## InGaZnO4 (amorphous), O atom (neighbours Zn at 1.91 Å (which has 4 O), Zn at 2.06 Å (5 O), In at 2.09 Å (5 O), In at 2.28 Å (6 O)), defect-free, quenched sample 6, 1 eV broadening, energy scale calibrated to ZnO's measured peak
r2SCAN with a full core hole results
remark: such values missed their lab check; a learned potential made the glass
O K-edge onset energy (σ = 0.25 Mb): 531.62 eV
center of gravity of the O K-edge absorption from 528 to 548 eV: 538.83 eV
X-ray absorption peak energy Ep (O K edge, 1st of 4 peaks): 533.9 eV
position of the 2nd of 4 oxygen K-edge absorption peaks: 536.5 eV
energy of the 3rd of 4 peaks in the O K-edge XAS spectrum: 538.4 eV
O K-edge XAS peak position (4th of 4 peaks): 544.6 eV